DFT results

* freestanding Hf0.5Zr0.5O2 membrane with (100) faces and 8 cation layers, derived from the tetragonal P42/nmc polymorph, indexed on a 3.6 × 3.6 × 5.2 Å cell, Hf and Zr in alternate planes, with 1 × (O replaced by NH) on each face per 37 Å² cell: PBEsol on r2SCAN+rVV10 geometries (remark: not checked against measurements) total energy of the corresponding bulk phase relative to the bulk m-phase (P21/c) 106.7 meV per cation
* argutite (GeO2), substitutional Cu impurity at the Ge site, in its lowest form at each charge: DD-r2SCAN (remark: the supercell may bias an open shell's anisotropy; not checked against measurements) minimum principal component of the elastic dipole tensor for q = 0 (positive = expansive) 2.4 eV, P2 (q = 0), elastic dipole tensor eigenvalue with P1 ≤ P2 ≤ P3 (positive for expansion) 5.4 eV, largest principal value of the elastic dipole tensor in charge state 0 (positive for lattice expansion) 8.6 eV